Calculated properties

## Ge18SnSi (Cm)
HSE03 results
remark: doubtful: it includes the strain energy of another functional's geometry
ΔH_mix relative to Ge9Si (R3m) and Ge9Sn (R3m): -1.067 meV per atom